Computed values

Hf1 Lu1 N2 in #166 was studied in r2SCAN, for the best-conducting or the mean polarisation, where its energy of the lowest-lying plasmon mode for the most conducting or the mean polarization equals 2.55 eV. In3 Lu3 Sn1 Te7 in #146 was studied in DFT-HSE06, where its computed lowest direct bandgap equals 1.52 eV and its computed band gap with SOC equals 1.24 eV.